{"formula": "MnPt2Se6", "sg": "C2/m", "case": "spins alternating (110) planes", "xc": "rev-vdW-DF2", "calculated band-gap energy [eV]": 0.00}
{"formula": "Bi₂WO₆", "sg": "C2/m", "xc": "HSE06", "calculated band-gap energy [eV]": 3.10}
{"formula": "PtLi₇", "sg": "Fm3̄m", "case": "on the lattice of PtAg7", "xc": "vdW-DF-cx", "calculated band-gap energy [eV]": 0.00}
{"formula": "AgC₄N₃", "sg": "Ima2", "xc": "DSH", "calculated band-gap energy [eV]": 6.07}
{"formula": "B2 MoW", "xc": "r2SCAN", "calculated band-gap energy [eV]": 0.00}
{"formula": "Sr₂Ca₂Sb₂Se", "sg": "I4/mmm", "case": "on the lattice of Ba2Ca2Sb2Se", "xc": "HSE06", "calculated band-gap energy [eV]": 1.51}
{"formula": "Ta₂Nb₂SiC₂", "sg": "R3m", "case": "R3m order with 29% unlike pairs", "xc": "r2SCAN", "calculated band-gap energy [eV]": 0.00}
{"formula": "Mn₂SiGe", "sg": "P2₁", "case": "-1.6% biaxial strain in the (001) plane", "xc": "HSE06", "calculated band-gap energy [eV]": 0.00}
{"formula": "Ti₂NbCu₁₂", "sg": "I4/m", "xc": "v2-sregTM", "calculated band-gap energy [eV]": 0.00}
{"formula": "InScB₂N₄", "sg": "I4̄2m", "case": "on the lattice of InGaB2N4", "xc": "LDA", "calculated band-gap energy [eV]": 1.96}
{"formula": "CoMo2Si2", "sg": "C2/m", "xc": "optB88-vdW", "calculated band-gap energy [eV]": 0.00}
{"formula": "ScAg2GaS4", "sg": "C2", "case": "I-4 order", "xc": "DSH", "calculated band-gap energy [eV]": 3.48}
{"formula": "NbMo3SSe7", "sg": "Pm", "xc": "optB88-vdW", "calculated band-gap energy [eV]": 0.00}
{"formula": "Ca4CdPb2", "sg": "R-3m", "xc": "HSE06", "calculated band-gap energy [eV]": 0.00}
{"formula": "MgHfTiO₅", "sg": "Cmc2₁", "case": "+0.8% biaxial strain in the (001) plane", "xc": "HSE06", "calculated band-gap energy [eV]": 4.88}
{"formula": "Al₃In₂N₂Sb₃", "sg": "Cm", "xc": "r2SCAN+D3(BJ)", "calculated band-gap energy [eV]": 0.00}